Calculated properties

Within r²SCAN+rVV10, Cu2InAlSe2S2 (P1) is found to have a computed band gap of 0.93 eV.

Within optB86b-vdW, AuGeTe (Pmn21) is found to have a density of 8.59 g/cm³, an energy above competing phases of 33 meV/atom and a states at Fermi level of 0.34 per eV per atom.

Zn2PI (I-42d) was studied in r²SCAN, where its bulk modulus equals 44 GPa.

Within the Boltzmann equation for a metal (on r²SCAN's electron-phonon coupling, with PBEsol's spin-orbit correction), Th5As4Te (R-3m) (spin-orbit: if heavy) is found to have a phonon-limited resistivity at 300 K of 36.87 μΩ cm, a phonon-limited resistivity at 300 K along the best direction in r2SCAN, with any correction for spin-orbit coupling of 31.48 μΩ cm, a ratio of the highest to the lowest resistivity by direction in r2SCAN, with any correction for spin-orbit coupling of 1.78, a mean free path of electrons at 300 K in r2SCAN, with any correction for spin-orbit coupling of 5.9 nm, a Drude lifetime of the electrons at 300 K in r2SCAN, with any correction for spin-orbit coupling of 10.5 fs and a resistivity at 300 K of a square wire 8 nm wide in r2SCAN, with any correction for spin-orbit coupling of 52.0 μΩ cm.

The (11-24) surface of HfTiB4 (P6/mmm) was studied in r²SCAN, where its work function equals 4.12 eV.

Cs2Pd3Bi2 (C2/m) was studied in r²SCAN+rVV10, where its density equals 7.68 g/cm³, its energy above competing phases equals 40 meV/atom, its cohesive energy equals 3.21 eV/atom and its states at Fermi level equals 0.40 per eV per atom.

Within DD-r²SCANH with spin-orbit coupling, CuMg2AlSe4 (I-42m) is found to have a computed band gap of 3.21 eV.

Within r²SCAN, Ho2Ir2Si (Immm) is found to have a volume of 19.3 Å³/atom.